{"compound": "C_O + H near the interface of amorphous Al2O3 on amorphous InGa3Zn2O8", "system": "distance from interface 1 into the amorphous InGa3Zn2O8: 1.0 Å", "method": "DFT-HSE06", "remark": "one site in one model; shallow levels aren't counted; the passivant doesn't stay bonded at the defect; includes a wider rearrangement of the stack; its depth differs with its charge", "charge state stable throughout the band gap of amorphous InGa3Zn2O8 [e]": 7}